DFT results

crystal & symmetry & system & method & ab-plane electron-phonon resistivity at 300 K [micro-ohm cm] & phonon contribution to the c-axis resistivity at 300 K [micro-ohm cm] & EPC constant λ & electronic mean free path ℓ at 300 K [nm] \\
\hline
HfIrCu$_2$ & P4/mmm, tetragonal & in the HfIrRh$_2$ lattice & PBEsol & 22.39 & 57.17 & 0.467 & 4.338 \\
Pt$_2$Cu$_3$Al$_3$ & P-62m, hexagonal & - & r²SCAN & 11.16 & 13.55 & 0.324 & 13.18 \\